Calculated properties

Compound, Symmetry, Method, Result
InTe-II, -, "PBEsol, quasi-harmonic to first order", direction-averaged linear CTE at 300 K from PBEsol 20.1 ppm/K; average Grüneisen parameter at 300 K (PBEsol) 2.01; (∂P/∂T)_V at 300 K from PBEsol 2.84 MPa/K
InAl₃, Pm3̄m, "PBEsol, quasi-harmonic to first order", direction-averaged linear CTE at 300 K from PBEsol 28.0 ppm/K; average Grüneisen parameter at 300 K (PBEsol) 2.50
MgAl₃, Pm3̄m, "PBEsol, quasi-harmonic to first order", direction-averaged linear CTE at 300 K from PBEsol 20.5 ppm/K; average Grüneisen parameter at 300 K (PBEsol) 1.87